{"compound": "Y4TiF16", "space_group": "P-1, #2", "method": "r²SCAN+rVV10", "theoretical density [g/cm^3]": 4.20, "ΔE vs. competing phases [meV per atom]": 62, "cohesive energy (E_coh) [eV atom⁻¹]": 6.02}
{"compound": "BeWN2", "space_group": "R3m, #160", "method": "HSE06 hybrid DFT", "calculated minimum vertical gap between the valence and conduction bands [eV]": 2.04}